Computed values

| crystal | space group | method | result |
|---|---|---|---|
| Ca3BiTe | #64 | r²SCAN+rVV10 | rms displacement along one axis at 298 K (Ca) 0.116 Å; rms displacement along one axis at 298 K (Bi) 0.106 Å; rms displacement along one axis at 298 K (Te) 0.107 Å |
| SrZnO2 | #152 | r2SCAN | rms displacement along one axis at 298 K (Sr) 0.111 Å; rms displacement along one axis at 298 K (Zn) 0.094 Å; rms displacement along one axis at 298 K (O) 0.115 Å |